Simulation summary

Calculations on Ca2Pt3Ga4Sn [P-4m2] with DFT (r2SCAN) yield a bandwidth of hyperbolic dispersion of 0.00 eV and an absorptive part ε_2 of the interband dielectric function averaged from 800 to 2500 nm of 35.